DFT results

ZnNiRhHf (space group I-4m2) by MACE-MPA-0 (machine-learned potential) -> elastic constant C44 83.90 GPa, Poisson's ratio (Voigt–Reuss–Hill average) 0.368, longitudinal wave speed c_L in a polycrystal 4.539 km s⁻¹, polycrystalline transverse sound velocity 2.073 km s⁻¹, Debye temperature Θ_D from the average sound velocity 283.4 K
Mg2ScSn3 (space group Cmmm) by PET-OMat-S (machine-learned potential) (remark: without LO-TO splitting) -> highest optical phonon frequency at Γ 203 cm-1
RuWB4 (space group P-6m2), substitutional vanadium on the W site, 1 of 4 replaced by mBEEF -> DOS near E_F (about ±0.4 eV) 0.324 states/eV per atom
ScInO (space group R-3m) by r²SCAN -> formation energy -2.23 eV/atom
Fe2MnGeN (space group I4/mcm) by GGA-PBEsol (remark: not the ground state) -> Debye temperature Θ_D from the average sound velocity 554.3 K
Fe5Ni6Ge, (001) film, about 10 Å thick (on the ordered crystal's own axes), with Co for the outermost Fe by DFT-LDA -> net magnetic moment μ 1.14 μ_B/atom
Sc4Sb3Se (space group Cmmm), neutral Sc interstitial, 32-atom cell by r²SCAN -> largest displacement of a host atom 1.108 Å
AlGa2In4P7 (space group R3m), neutral Al_Ga (site 1 of 2), 42 atoms per supercell by r²SCAN -> mean outward NN displacement Δr around the defect -0.002 Å, largest displacement of a host atom 0.005 Å
Ag3NiHf2 (space group P4mm), (110)-oriented surface, 9.7 Å thin film by GGA-PBEsol -> net magnetic moment μ 0.00 μ_B/atom
Pd2PuSi2 (space group I4/mmm), (100)-oriented surface, 4.0 Å thin film by r²SCAN (remark: not the ground state) -> theoretical energy gap 0.00 eV
InBiO3 (space group Pnma), (001)-oriented surface, 8.4 Å thin film by DFT-LDA (remark: doubtful: it includes the strain energy of another functional's geometry) -> surface energy σ 1.20 J m⁻²
Co4Hf3Ge2Si2 (space group C2/m), Sc_Hf (6-fold site), 1 of 9 replaced by r2SCAN+SOC -> DOS near E_F (about ±0.4 eV) 0.603 states/eV per atom